When SnAgKCl6 [P312, No. 149] is calculated with LDA, the C33 is 17.88 GPa, the C44 is 8.70 GPa, the Poisson's ratio from the Hill-averaged bulk and shear moduli is 0.390, the aggregate compressional wave velocity V_P is 2.892 km/s, the transverse sound velocity v_t of the polycrystalline aggregate is 1.230 km/s and the θ_D from elastic constants is 138.0 K.
We ran mBJ on PdPtS2 [I4122] and found that its m_e* is 0.90 m0.
When Pd4RuTi3 [P4/mmm, No. 123] is calculated with PBEsol, the lowest q = 0 optical phonon frequency ν_opt (minus sign if imaginary) is 70.88 cm-1.
When InGa3N3As [Cm] is calculated with SevenNet-l3i5 (machine-learned potential), the lowest q = 0 optical phonon frequency ν_opt (minus sign if imaginary) is 69.56 cm-1.